{"formula": "Pr2Co15Al2", "sg": "R-3m", "xc": "r²SCAN", "density of states at the Fermi energy [per eV per atom]": 0.67}
{"formula": "Pt2ZrIn", "sg": "Fm-3m", "xc": "r²SCAN", "density of states at the Fermi energy [per eV per atom]": 0.52}